Simulation summary

Crystal & Space group & Functional & Remark & Mixing enthalpy with respect to Cm SnPt$_{2}$SSe$_{5}$ and Cm SnPt$_{2}$STe$_{5}$ [meV atom⁻¹] \\
\hline
Pt$_{2}$SnSTe$_{3}$Se$_{2}$ & Cm & HSE03 & doubtful: it includes the strain energy of another functional's geometry & 25.88 \\
Pt$_{2}$SnSTe$_{4}$Se & Cm & optB88-vdW & doubtful: it includes the strain energy of another functional's geometry & -1.813 \\
Pt$_{2}$SnSTe$_{2}$Se$_{3}$ & Cm & r2SCAN+D3(BJ) & doubtful: the cell and its end members may not have kept one structure & 1.556 \\